| Formula | Space group | Case | Functional | Remark | Result |
|---|---|---|---|---|---|
| gas-phase dissociation AlF3(py) → AlF2(py) + F | - | py: pyridine | PBE0-D3(BJ)//ωB97X-D3(BJ) | not checked against measurements | dissociation energy at 0 K 6.87 eV |
| fcc Cu(100) with one adsorbed Cu atom per cell | - | slab supercell with a 102 Å² surface area per side | r2SCAN + Boltzmann transport | this method missed its lab check | diffuse scattering fraction 1 - p (0 for specular scattering) 0.149; slope of film resistivity versus inverse thickness per surface, thick-film limit 1.70 μΩ cm nm; non-specular (diffuse) scattering cross section per defect 14.6 Å²; excess ρ·t over the clean surface for a normalized defect density of 1 nm⁻² 1.67 μΩ cm nm |
| H-covered InP(001)-2×2 | - | reaction SiH4(g) + H* → SiH3* + H2(g) (exchange with a surface group; the molecule's H atom bonds to the surface group's H atom, and the rest of the molecule stays on the surface) at a surface P atom, one hydrogen atom per dimer, 1.39 nm² surface cell | transition-state theory on ωB97M-V//r2SCAN+rVV10 | not checked against measurements | log10 r (r in s⁻¹ per free site), from the gas phase at 1 Torr and 400 °C -9.9; log10 r (r in s⁻¹ per free site), from the gas phase at 1 Torr and 550 °C -7.5; log10 r (r in s⁻¹ per free site), from the gas phase at 1 Torr and 700 °C -5.9; log10 k (s⁻¹) for barrier crossing from the adsorbed state, 400 °C -3.5; log10 k (s⁻¹) for barrier crossing from the adsorbed state, 550 °C -0.8; log10 k (s⁻¹) for barrier crossing from the adsorbed state, 700 °C 1.1 |
| hafnium dioxide | #29 | Hf-site Er | DD-RSH-CAM | - | d_min(Er–O), q = +1 2.10 Å; Er displacement from the ideal lattice site, charge state +1 0.25 Å; d_min(Er–O), q = -1 2.15 Å; Er displacement from the ideal lattice site, charge state -1 0.05 Å |
| wz-Zn₀.₆₇Mg₀.₃₃O with 4.17% of the O sites vacant and no compensating defects | - | zero pressure, one Zn₃₂Mg₁₆O₄₆ SQS | DFT-LDA | the same calculation in r2SCAN+rVV10 missed its lab check | ε_∞,⊥ 4.17; electronic dielectric constant along [0001] 4.29 |
| 4H-carborundum | - | O–O complex (O_C–O_C), 4H polytype, charge 0, on the C site with 4 Si at 1.88 to 1.90 Å, atom: O with 2 Si at 1.67 to 1.72 Å, part of the defect | r2SCAN ΔSCF | such values missed their lab check | ΔE_B(O 1s) relative to O_C (q = +2) -3.02 eV; initial-state term of ΔE_B(O 1s) (reference: O on the C site, defect charge +2) -3.47 eV; core-hole screening contribution to the O 1s binding-energy shift with respect to substitutional O_C with charge +2 0.45 eV |
| the gas-phase dissociation Se(SiH3)Cl → Se(SiH3) + Cl | - | - | B2GP-PLYP-D3(BJ)//ωB97X-D3(BJ) | not checked against measurements | dissociation energy at 0 K 2.47 eV |
| dissociative ionization of gaseous SiH₂(NCO) by electron impact to give SiH₂ + NCO⁺ + 2 e⁻ | - | - | CCSD(T)//ωB97X-D3(BJ) | not checked against measurements | reaction threshold energy from thermochemistry at 0 K 15.64 eV |